crystal; system; method; remark; result
bare Ir(111); "surface Ir atom (bonded to 9 Ir, and to O of the adsorbate; 0.1 Å above the adsorbate-free surface's top heavy atom) beside intact adsorbed acetone, coverage 0.98 per nm²"; r2SCAN ΔSCF on r2SCAN+rVV10 geometries; -; "binding energy of the Ir 4f7/2 photoemission line (zero at the Fermi level, calibrated using one measured line) 60.70 eV; Ir 4f7/2 CLS relative to the substrate component -0.11 eV; initial-state contribution to the Ir 4f7/2 core-level shift relative to the substrate peak -0.15 eV; final-state (screening) contribution to the Ir 4f7/2 binding energy shift from the substrate line 0.04 eV"
bare IrO2(110) surface; -; PBEsol ΔSCF on r2SCAN+rVV10 geometries; "its lab check passed, but had no case like this; the thin slab distorts; its calibration, in a metal, may not carry over"; Ir 4f7/2 core-level binding energy of interior atoms in the bulk, relative to EF and calibrated against one experimental line 61.87 eV